Computed values

non-crystalline InGaZnO4 formed by cooling at 270 kelvin per picosecond, O atom (bonded to 1 In, 2 Ga and 1 Zn; 2.83 Å from the defect) at an O vacancy holding one H (charge -1; as H on metal; the missing O was bonded to 2 In and 1 Ga; nearest metals Zn at 1.5 Å, In at 1.9 Å, Zn at 2.1 Å, Zn at 2.6 Å and Ga at 3.0 Å) / r2SCAN (remark: not checked against measurements; a learned potential made the glass; metals trap two of the electrons, and in HSE06 such forms are almost never as stable as charge +1; includes a lasting rearrangement of the glass; without the cell's charged background, about 0.2 eV higher per unit of positive charge; with the core hole its sign may differ) / O 1s XPS binding energy shift (initial-state approximation) referenced to the mean of all O sites in the defect-free film 0.60 eV / initial-state O 1s core-level binding energy shift relative to the same atom in the defect-free structure -0.07 eV